First-principles data

Task: estimate the DD-PBE0 on HSE06 geometries result for S on O's site next to Ti on Hf's site in monoclinic HfO2 [P21/c] (charge +1, spin 1/2, on the O site with 3 Hf at a mean 2.08 Å, about C1 symmetry, nucleus: Hf with 6 O at 2.07 to 2.19 Å and 1 S at 2.49 Å, 2.49 Å from the atom with the most spin) (remark: this charge is never the stable one).
Answer: net spin on the atom (in its Voronoi cell) 0.000 electrons

Q: What does r2SCAN on HSE06 geometries give for a pair made of a N-on-C substitution and a S-on-C substitution in 4H-silicon carbide (4H polytype, charge 0, spin 1/2, on the hexagonal site of C and the quasi-cubic site of C, about Cs symmetry, nucleus: C with 4 Si at 1.84 to 1.89 Å, 1.84 Å from the atom with the most spin) (remark: probably depends on the cell's size)?
A: The net spin on the atom (in its Voronoi cell) is 0.031 electrons.

Task: estimate the hybrid DFT (HSE06) result for a pair made of a F-on-O substitution and a Sr-on-Hf substitution in ordered Hf0.5Zr0.5O2 [Pc] (polar orthorhombic phase, Hf and Zr in alternate (001) planes, charge 0, spin 1/2, on the O site with 2 Hf and 1 Zr at a mean 2.11 Å, about C1 symmetry, nucleus: F with 1 Zr at 2.15 Å, 1 Hf at 2.17 Å, 1 Sr at 2.25 Å and 1 O at 2.35 Å, part of the defect, 5.23 Å from the atom with the most spin) (remark: this charge is never the stable one; the defect's images may have set the spin's place).
Answer: net spin on the atom (in its Voronoi cell) 0.001 electrons